Formula; Symmetry; Case; Method; Remark; Result
cleavage by HF jointly with H₃O⁺ in water of the Si-O bond linking Si(C₂H₅)(CH₃)₂ and OSiH₃ in a cluster model of a silylated oxide or low-k film; -; adduct-free direct pathway, 1 M etchant as a preformed complex, 3 added explicit waters; ωB97M-V/SMD//B3LYP-D4; this method missed its lab check; "Gibbs free energy of activation ΔG‡ at 25 °C for the greatest climb from the reactants or any previously reached minimum 79.4 kJ/mol; log10 of the per-bond transition state theory rate in s⁻¹ at 25 °C with 1 M preformed etchant complex -1.1"
gas-phase reaction Ga(NH₂)F₂ + NH₃ → Ga(NH₂)₂F + HF; -; -; r2SCAN-D4//ωB97X-D3(BJ); -; enthalpy of reaction at 298 K 47.6 kJ/mol
α-Al2O3; R-3c; C on O's site, net spin 0 μB at charge +6 and 1 μB at charge +5, in a metastable form at charge +5; r²SCAN; "it has rearranged away from the named sites; one charge is never the lowest (negative U); the same atoms are lower as another defect; an unsure charge correction"; "mass-weighted lattice relaxation ΔQ between the +6 and +5 charge states 2.72 amu^½ Å; largest shift in atomic position between the relaxed +6 and +5 charge states 0.35 Å"
non-crystalline InGaZnO₄ with OH, in reconstructed form; -; recoil ejection of Ga(OH) from the surface, E_recoil = 16.61 eV applied to Ga(OH) as a whole along the outward surface normal, 3 Ga-O surface bonds, Ga 2.48 Å below the topmost atom, 1.16 nm² cell, 0 K, single trajectory, desorbing fragment = kicked atoms and any ligands dragged along, minus those lost; r2SCAN molecular dynamics; "may be off, as the trajectory didn't conserve energy well; a learned potential made the glass"; "μ of the departing fragment within its integration spheres at 82.23 fs 0.00 μ_B; μ of the departing fragment within its integration spheres at 100.23 fs 0.00 μ_B; μ of the departing fragment within its integration spheres at 121.23 fs 0.00 μ_B; μ of the departing fragment within its integration spheres at 143.43 fs 0.00 μ_B; μ of the departing fragment within its integration spheres at 172.35 fs 0.00 μ_B; μ of the departing fragment within its integration spheres at 205.35 fs 0.00 μ_B"
parallel bilayer of MoSi₂N₄ sliding from AbBcBbA BcCaCcB to AbBcBbA CaAbAaC stacking; -; biaxial strain ε = -4%, site order: bottom to top, uppercase = anion; optB86b-vdW; the same calculation in r2SCAN+rVV10 missed its lab check; shear domain wall width (Frenkel-Kontorova model) 8.50 nm
SiO₂(101) surface (α-cristobalite) bearing 4.9 OH/nm² as single silanols; -; "reaction O-Co(C5H5)* + HCOOH → O-Co(O2CH)* + CpH (co-reactant's ligand exchange; following O-H* + CoCp2 → O-Co(C5H5)* + CpH; the grafted Co is bonded to one O and one OH of the surface), slab model with a 1.63 nm² lateral cell"; r2SCAN+rVV10; the reference surface isn't in its lowest form; "d(H–C) at the TS (bond formed) 1.32 Å; d(Co–O) at the TS (bond formed) 1.94 Å; R(O-H) in the transition-state geometry, bond broken 1.33 Å; length of the shortest of 5 scissile Co–C bonds in the TS geometry 2.16 Å; TS bond length r(Co–C), longest of 5 bonds broken in the reaction 2.48 Å; lower bound on ν_imag at the transition state 928 cm^-1"
Ge; -; silicon-vacancy complex (V_Ge–Si_Ge), net spin moment: 2 μB for charge -2, 1 μB for charge -3; HISS; "the spin is unsure; the pair isn't bound at some charges"; "mass-weighted lattice relaxation ΔQ between the -2 and -3 charge states 2.72 amu^½ Å; largest shift in atomic position between the relaxed -2 and -3 charge states 0.14 Å"
amorphous In-Ga-O with In:Ga = 1:2; -; "Ga atom (bonded to 5 O; 3.92 Å from the defect) at an O vacancy (charge 0; the missing O was bonded to 2 In and 1 Ga; nearest metals In at 1.8 Å, Ga at 1.8 Å, In at 2.5 Å, Ga at 3.6 Å and Ga at 3.6 Å)"; HSE06 on r2SCAN geometries; "such values missed their lab check; a learned potential made the glass"; quadrupole interaction constant C_Q of the ⁷¹Ga nucleus 17.1 MHz
reaction Ru(dmpd)2(g) + 8 O3(g) → Ru(s) + 10 CO2(g) + 4 CO(g) + 11 H2(g); -; dmpd: 2,4-dimethylpentadienyl; optB88-vdW//rev-vdW-DF2; this method missed its lab check, putting depositions too far uphill; "electronic contribution to the reaction energy -52.85 eV; free energy of reaction, ΔGr, at 200 °C and a partial pressure of 1 bar for each gas -64.89 eV; free energy of reaction, ΔGr, at 300 °C and a partial pressure of 1 bar for each gas -67.00 eV; free energy of reaction, ΔGr, at 400 °C and a partial pressure of 1 bar for each gas -69.12 eV"
glassy TiSi₂O₆; -; one CH4 molecule, at one cell's bottleneck, in a ring of 2 Ti, 5 Si and 7 O atoms, centred 1.8 Å from the nearest atom of the undisturbed glass, closest contact H to O 1.99 Å; r2SCAN+rVV10; "a learned potential made the glass; bonds of the glass change; a lower path may be missing"; "jump length across the barrier 3.9 Å; maximum displacement of any glass atom between the initial and final states of the hop 1.3 Å; single-hop migration barrier from the shallower site (coarser settings) 0.20 eV; migration energy Em for that individual jump from its deeper side, computed with coarser settings 1.66 eV"
(111) facet of SrF₂; -; reaction Sr* + F* + Hdmae(g) → Sr(dmae)* + HF(g) (dmae = 2-dimethylaminoethoxide) at a top Sr atom (originally bonded to 7 F), periodic surface cell, 1.29 nm² in area; RPBE//r2SCAN+rVV10; not checked against measurements; ΔE_uptake of the ligand 1.03 eV
monoclinic HfO₂; P2₁/c, #14; titanium-aluminum pair (Ti_Hf–Al_Hf), charge -1, atom: O with 1 Al at 1.85 Å, 1 Ti at 2.01 Å and 1 Hf at 2.04 Å, 1.8 Å from the defect; r2SCAN ΔSCF; such values missed their lab check; "O 1s core-level shift relative to the same site in the perfect crystal -0.30 eV; O 1s XPS chemical shift vs. the mean of all oxygen sites in the defect-free crystal -0.54 eV; initial-state component of the oxygen 1s XPS chemical shift, referenced to the same crystallographic site in the defect-free host -0.22 eV; screening contribution to the O 1s binding-energy shift with respect to the corresponding site in the pristine crystal -0.08 eV"
gas-phase dissociation Sb(tBu)Cl2 → Sb(tBu)Cl + Cl; -; -; PBE0-D3(BJ)//ωB97X-D3(BJ); not checked against measurements; BDE at 0 K 3.49 eV
wurtzite AlN; P63mc; Hf on Al's site next to Ti on Al's site, in its lowest form at each charge; HSE06; not checked against measurements; "lowest eigenvalue of the elastic dipole tensor in charge state 0 (positive for lattice expansion) 14.2 eV; second-largest principal component of the elastic dipole tensor for charge state 0 (positive if the defect expands the lattice) 17.4 eV; highest principal component of the elastic dipole tensor, P_max (charge state 0, positive for expansion of the host) 24.9 eV"
wurtzite GaN; P63mc; Li on Ga's site next to Mg on Ga's site, net spin 2 μB at charge -1 and 1 μB at charge -2; HISS + one-dimensional multiphonon theory with HSE06 coupling; "the pair isn't bound at some charges; from an extrapolated curve; near or past the s-wave limit, so it only shows fast capture; such values missed their lab check badly, and real capture can be far faster"; direct multiphonon hole capture cross-section at 300 K, charge state -2 6.3e-14 cm²
second transition state in the aqueous oxidation of the Si-Ge bond of Si(OH)3-GeH3 (a cluster model of SiGe) by H2O2 with HCl; -; "3 further explicit waters, etchant at 1 mol/L, its parts already together, multistep oxidation; at this point: Ge-O forms, Si-Ge breaks, O-O breaks and H transfer"; ωB97M-V/SMD//B3LYP-D4; -; "Wiberg bond order between the central Si and the leaving Ge 0.64; net atomic charge of the silicon centre from intrinsic atomic orbitals 1.64 e; IAO charge on the leaving Ge 0.15 e"
IrO₂(100)(O-terminated)/HfO₂(001)/IrO₂(100)(O-terminated) supercell in short circuit, with HfO₂ in the monoclinic P21/c phase; -; 8 cation planes thick, clamped to the polar phase's lattice, twofold axis a along the polar phase's long axis, rutile IrO2 strained to fit the film, abrupt single-domain model; LDA on r2SCAN+rVV10 geometries; "not checked against measurements; the electrode is strained by up to 5.1%; an electrode reconstructed"; magnitude of the film's internal electric field along the surface normal 1.5 MV/cm
reaction VOCl₃ + CH₃CH(CH₃)OH → VO(CH₃CH(CH₃)O)Cl₂ + HCl in the gas phase; -; -; CCSD(T)//ωB97X-D3(BJ); "the same calculation in ωB97M-V missed its lab check on activation energies; its basis overbinds saddles with such heavy atoms, so the barrier is probably too low"; 298 K activation enthalpy for the singlet channel measured from the separated-reactant asymptote 25.8 kJ/mol
Zr substituting for one Si atom at a depth of 1.4 Å in Si-terminated RhSi(011) (MnP structure); -; shortest axis b, longest axis c; BEEF-vdW on rescaled rev-vdW-DF2 geometries; "the same calculation in rev-vdW-DF2 missed its lab check on pure metals; a whole plane shifted sideways, so it may depend on the slab's size; reference state: a whole plane shifted sideways, so it may depend on the slab's size"; seg. energy (ref. like site at depth 4.2 Å, negative favors this site) -0.17 eV
InAl₇N₈; Cm, #8; vanadium atom occupying an aluminum lattice site, alloy with ordered site occupancy, 4b crystallographic site with 4 adjacent nitrogen atoms, 1.90 Å away on average; DD-RSH-CAM; -; "distance between V and its nearest neighbor N in the +2 charge state 1.78 Å; off-center displacement of V (charge state +2) 0.02 Å; distance between V and its nearest neighbor N in the +1 charge state 1.86 Å; off-center displacement of V (charge state +1) 0.04 Å; distance between V and its nearest neighbor N in the 0 charge state 1.97 Å; off-center displacement of V (charge state 0) 0.04 Å"
*CH₂CHCCH → *CHCHCCH + *H over Rh(100); -; -; harmonic transition-state theory on RPBE//rev-vdW-DF2; -; "200 °C forward rate constant, log10(k/s⁻¹) 9.4; 300 °C forward rate constant, log10(k/s⁻¹) 10.1; 400 °C forward rate constant, log10(k/s⁻¹) 10.5; log₁₀(k_−1/s⁻¹), reverse step, per site with θ = 1 for each reacting adsorbate, T = 300 °C 8.8; base-10 logarithm of the reactive sticking coefficient at 300 °C 0.0"
rutile SnO2; P42/mnm; Ir on Sn's site, charge +2, spin 1/2, about D2h symmetry, nucleus: Sn with 6 O at 2.05 to 2.12 Å, 3.22 Å from the atom with the most spin, mean of 2 alike; r2SCAN on HSE06 geometries; -; spin-up minus spin-down electron count in the atom's Voronoi cell -0.002 electrons
solid-phase Bi(O₂CCF₃)₃; -; molecules joined by long bonds, space group P21/c, 4 formula units per primitive cell; rev-vdW-DF2; this method missed its lab check on differences between like compounds; zero-point energy contribution to the sublimation enthalpy -2.1 kJ/mol
bare NiSi(010), in the setting Pnma, whose b is the shortest axis; -; recoil ejection of Ni from the surface, kick along the outward normal to Ni, 3 Ni-Ni and 4 Ni-Si bonds to the surface, 0.03 Å below the highest atom, 1.13 nm² cell at 0 K, one trajectory at 7.637 eV recoil; r2SCAN molecular dynamics; -; "attractive force drawing Ni back to the surface after 109.9 fs 1.00 eV/Å; attractive force drawing Ni back to the surface after 141.7 fs 0.71 eV/Å; attractive force drawing Ni back to the surface after 185.42 fs 0.52 eV/Å"